Calculated properties

Formula; Symmetry; System; Functional; Remark; Defect formation energy [eV]
TiSi; Cmmm, orthorhombic; neutral antisite Si on the Ti sublattice, 32-site supercell, μ_Ti at the Ti-rich limit; DFT (PBEsol); -; 2.45
MoAl5; P6_322, hexagonal; neutral missing Al atom (site 3 of 3), 36-site supercell, μ_Al at the Al-rich limit; PW91; doubtful: it includes the strain energy of another functional's geometry; 1.92
GaAl5As6; C2/m, monoclinic; neutral antisite Ga on the Al sublattice (site 3 of 3), 36-atom supercell, elemental reference states; r2SCAN meta-GGA; doubtful: it includes the strain energy of another functional's geometry; 0.70
RuB2; Pmmn; neutral B interstitial, 24-atom cell, B-rich; DFT-LDA; doubtful: it includes the strain energy of another functional's geometry; 2.52
Mg2SSe; P-4m2, tetragonal; neutral antisite S on the Se sublattice, 32-atom supercell, elemental reference states; DFT (PBE); -; -0.33
Al3AsP2; P3m1, trigonal; neutral antisite Al on the P sublattice (site 2 of 2), 24-atom supercell, elemental reference states; DFT-LDA; doubtful: it includes the strain energy of another functional's geometry; 3.78
PdNb2S3Se3; -; neutral Se vacancy (site 1 of 3) in a sheet, 27-atom cell, from the pure elements; r2SCAN meta-GGA; -; 2.33
HfTiSi4; F222, orthorhombic; neutral O interstitial, 36-atom supercell, elemental reference states; DFT (PBE); doubtful: it includes the strain energy of another functional's geometry; -0.99
Nb2W2S3Se5; P3m1, trigonal; neutral missing Nb atom (next to 6 Se), 36-atom supercell, elemental reference states; PBE+D3(BJ); -; 4.40
CdSe; Cmc2_1, orthorhombic; neutral Cd interstitial, Cd-rich chemical potentials, 32 atoms per supercell, biaxial ε∥ = -0.8% in (11-20); DFT (PBEsol); -; 1.72
Ta2TiMoS8; Pmm2; neutral Mo-on-Ta antisite (site 2 of 2), 24-atom cell, from the pure elements; r2SCAN+D3(BJ); -; 0.64
TaNb3N4; Cm; neutral Nb vacancy (site 2 of 3), 24-atom cell, from the pure elements; DFT (PBEsol); -; 3.58
In2GaSb3; P3m1; neutral In-on-Sb antisite (next to 4 In), 24-atom cell, from the pure elements; DFT (PBE); doubtful: it includes the strain energy of another functional's geometry; 1.22
WSiC2; P3m1, trigonal; neutral missing W atom, 36-atom supercell, elemental reference states; MS2; doubtful: it includes the strain energy of another functional's geometry; 2.64
HfZrCN; R3m, rhombohedral; neutral missing Zr atom, 28-atom supercell, elemental reference states; MACE-MPA-0 (machine-learned potential); -; 4.98
CdO; Fm-3m; neutral Cu interstitial, 32-atom cell, O-rich; DFT (PBE); -; 2.47